Computed values

Compound, Case, Method, Remark, Vertical level above valence band of 4H-SiC (charge -1 to 0) [eV], Relaxation energy after the vertical transition (charge -1 to 0) [eV], Mass-weighted displacement ΔQ between the charge states (0/-1) [amu^½ Å]
interstitial C near the interface of nitrided SiO2 on the polar faces of 4H-SiC, "1.8 Å into the amorphous SiO2 from interface 1, the Si face, (0001), of 4H-SiC against nitrided SiO2, bonded to 1 C + 1 H at charge +2, bonded to 1 C + 2 Si at charge -2", DFT-HSE06, one site in one model; one charge is only metastable; the defect moves or rebonds away from this site; this method missed its lab check; includes rebonding, 1.17, 2.06, 19.4